Simulation summary

* Pb2HgNpO8 (Cmmm): r²SCAN energy of formation -1.49 eV per atom